DFT results

| Formula | Space group | System | Functional | Remark | Result |
|---|---|---|---|---|---|
| 4H-SiC | - | vacancy–vacancy defect pair (VC–VC), on two quasi-cubic C lattice sites, total spin moment 0 μB in the 0 charge state and 1 μB in the -1 charge state | r2SCAN + one-dimensional multiphonon theory with HSE06 coupling | from an extrapolated curve; such values missed their lab check badly, and real capture can be far faster | direct multiphonon capture cross-section at 300 K (electron capture at charge 0) 1.2e-15 cm² |
| wurtzite GaN | - | Na replacing Ga (NaGa), μ_tot(q = -1) = 1 μB, μ_tot(q = -2) = 0 μB | DD-r2SCAN + one-dimensional multiphonon theory with HSE06 coupling | from an extrapolated curve; other routes probably dominate; such values missed their lab check badly, and real capture can be far faster | direct multiphonon capture cross-section at 300 K (hole capture at charge -2) 3.9e-17 cm² |
| beta-Si3N4 | P63/m | Ge on Si's site next to a vacancy of N, on the N site with 3 Si neighbours at a mean 1.74 Å, net spin 0 μB at charge +1 and 1 μB at charge 0, in a metastable form at charge 0 | r2SCAN + one-dimensional multiphonon theory with HSE06 coupling | other routes probably dominate; depends on where the coupling is taken; such values missed their lab check badly, and real capture can be far faster | direct multiphonon capture cross-section at 300 K (electron capture at charge +1) 1.4e-19 cm² |
| IGZO (InGaZnO₄) | P2/m, #10 | substitutional Tc impurity at the Ga site, cation-ordered structure, total magnetic moment 2 μB for q = +2 and 3 μB for q = +1 | r2SCAN + one-dimensional multiphonon theory with HSE06 coupling | from an extrapolated curve; other routes probably dominate; such values missed their lab check badly, and real capture can be far faster | direct multiphonon capture cross-section at 300 K (electron capture at charge +2) 1.1e-17 cm² |
| monoclinic HfO2 | - | B at an interstitial site (B(i)), μ_tot(q = +2) = 1 μB, μ_tot(q = +1) = 0 μB, q = +1 in a metastable atomic configuration | HSE06 + one-dimensional multiphonon theory | one charge is never the lowest (negative U); other routes probably dominate; near or past the s-wave limit, so it only shows fast capture; such values missed their lab check badly, and real capture can be far faster | direct multiphonon capture cross-section at 300 K (electron capture at charge +2) 8e-15 cm²; direct multiphonon capture cross-section at 150 K (electron capture at charge +2) 8e-15 cm²; direct multiphonon capture cross-section at 450 K (electron capture at charge +2) 9.3e-15 cm²; direct multiphonon capture coefficient at 300 K (electron capture at charge +2) 7.5e-08 cm³/s; activation energy of the capture cross-section near 300 K (electron capture at charge +2) 0.01 eV |
| α-quartz SiO2 | P3221 | Pt at an interstitial site (Pt(i)), μ_tot(q = 0) = 0 μB, μ_tot(q = -1) = 1 μB | DD-r2SCAN + one-dimensional multiphonon theory with HSE06 coupling | one charge is never the lowest (negative U); one vibration describes it poorly; near or past the s-wave limit, so it only shows fast capture; such values missed their lab check badly, and real capture can be far faster | direct multiphonon capture cross-section at 300 K (electron capture at charge 0) 1.4e-13 cm² |
| zinc-blende SiGe | - | W replacing Si (WSi), ordered compound, not a random alloy, M_tot(q = 0) = 2 μB, M_tot(q = -1) = 1 μB | HISS + one-dimensional multiphonon theory with HSE06 coupling | the same atoms are lower as another defect; the spin is unsure; such values missed their lab check badly, and real capture can be far faster | direct multiphonon capture cross-section at 300 K (electron capture at charge 0) 4.7e-16 cm² |
| diamond cubic Si | - | Ge–H defect pair (Ge(Si)–H(i)), μ_tot(q = 0) = 1 μB, μ_tot(q = -1) = 0 μB, q = 0 in a metastable atomic configuration | r2SCAN + one-dimensional multiphonon theory with HSE06 coupling | one charge is never the lowest (negative U); from an extrapolated curve; other routes probably dominate; near or past the s-wave limit, so it only shows fast capture; such values missed their lab check badly, and real capture can be far faster | direct multiphonon capture cross-section at 300 K (hole capture at charge -1) 8e-14 cm² |
| rock-salt MgO | - | S replacing O (SO), μ_tot(q = +2) = 0 μB, μ_tot(q = +1) = 1 μB | HSE06 + one-dimensional multiphonon theory | one vibration describes it poorly; other routes probably dominate; such values missed their lab check badly, and real capture can be far faster | direct multiphonon capture cross-section at 300 K (electron capture at charge +2) 9.2e-21 cm²; direct multiphonon capture cross-section at 150 K (electron capture at charge +2) 8.1e-21 cm²; direct multiphonon capture cross-section at 450 K (electron capture at charge +2) 2.4e-20 cm²; direct multiphonon capture coefficient at 300 K (electron capture at charge +2) 1.8e-13 cm³/s; activation energy of the capture cross-section near 300 K (electron capture at charge +2) 0.04 eV |
| monoclinic ZrO2 | P21/c | Cr replacing Zr (CrZr), μ_tot(q = +2) = 0 μB, μ_tot(q = +1) = 1 μB | r2SCAN + one-dimensional multiphonon theory with HSE06 coupling | the same atoms are lower as another defect; the spin is unsure; a lower electronic state was found; the host also self-traps holes; such values missed their lab check badly, and real capture can be far faster | direct multiphonon capture cross-section at 300 K (hole capture at charge +1) 2.6e-20 cm² |
| Si2N2O | Cmc21 | vacancy of N, net spin 1 μB at charge 0 and 0 μB at charge -1 | DD-r2SCAN + one-dimensional multiphonon theory with HSE06 coupling | the same atoms are lower as another defect; such values missed their lab check badly, and real capture can be far faster | direct multiphonon capture cross-section at 300 K (electron capture at charge 0) 1.3e-21 cm² |
| diamond-cubic Ge | Fd-3m | substitutional Ir (IrGe), μ_tot(q = +1) = 0 μB, μ_tot(q = 0) = 1 μB | r2SCAN + one-dimensional multiphonon theory with HSE06 coupling | from an extrapolated curve; other routes probably dominate; such values missed their lab check badly, and real capture can be far faster | direct multiphonon capture cross-section at 300 K (electron capture at charge +1) 5.8e-23 cm² |
| monoclinic Ga2O3 | - | As replacing O (AsO), on O bonded to 3 Ga at 1.91 Å on average, magnetization 0 μB per cell at charge +1 and 1 μB per cell at charge 0, not the lowest-energy form at charge +1 | DD-r2SCAN + one-dimensional multiphonon theory with HSE06 coupling | a lower electronic state was found; one charge is never the lowest (negative U); one vibration describes it poorly; from an extrapolated curve; other routes probably dominate; such values missed their lab check badly, and real capture can be far faster | direct multiphonon capture cross-section at 300 K (electron capture at charge +1) 6.8e-17 cm² |